{"formula": "Si(100)-(2×1), with one F on each dimer atom", "case": "surface F atom (bonded to Ta of the adsorbate; 0.9 Å above the adsorbate-free surface's top heavy atom) beside reacted Ta(NMe2)5 (split into C8H24FN4Ta (with F from the slab, with no bond to the surface) and C2H6N (on Si)), coverage 0.85 per nm²", "xc": "r2SCAN+rVV10", "remark": "other products may be lower", "d(F–Ta_ads) [Å]": 1.95}